First-principles data

PBEsol on HSE06 geometries gives interstitial In (In<sub>i</sub>) in cubic InP (space group F-43m) (charge +2, spin 1/2, about Td symmetry, nucleus: P with 5 In at 2.62 to 2.69 Å, 2.62 Å from the atom with the most spin, mean of 4 alike) (remark: the isotropic part lacks core polarization; in a test radical the isotropic part was over 25% off the all-electron value) an isotropic ³¹P hyperfine coupling constant of 148 MHz and an anisotropic part of the ³¹P hyperfine tensor, (A∥ − a<sub>iso</sub>)/2 of 10.2 MHz.
DD-PBE0 on HSE06 geometries gives a P vacancy neighboring a Ga vacancy (V<sub>P</sub>–V<sub>Ga</sub>) in zincblende GaP (space group F-43m) (charge -1, spin 1/2, about Cs symmetry, nucleus: P with 4 Ga at 2.33 to 2.38 Å, 2.33 Å from the atom with the most spin, mean of 2 alike) (remark: this charge is never the stable one; the isotropic part lacks core polarization) an isotropic ³¹P hyperfine coupling constant of 21.9 MHz and an anisotropic part of the ³¹P hyperfine tensor, (A∥ − a<sub>iso</sub>)/2 of 9.47 MHz.
PBEsol on HSE06 geometries gives P on Si's site next to P on Si's site in alpha-quartz SiO2 (space group P3221) (charge +1, spin 1/2, about C1 symmetry, nucleus: P with 4 O at 1.56 to 1.93 Å, part of the defect and with the most spin) (remark: this charge is never the stable one; the isotropic part lacks core polarization; in a test radical the isotropic part was over 25% off the all-electron value) an isotropic ³¹P hyperfine coupling constant of 3486 MHz and an anisotropic part of the ³¹P hyperfine tensor, (A∥ − a<sub>iso</sub>)/2 of 138 MHz.